gas-phase dissociation SnH3(NHMe) → SnH2(NHMe) + H by r2SCAN-D4//ωB97X-D3(BJ) (remark: not checked against measurements) -> bond dissociation energy at 0 K 2.86 eV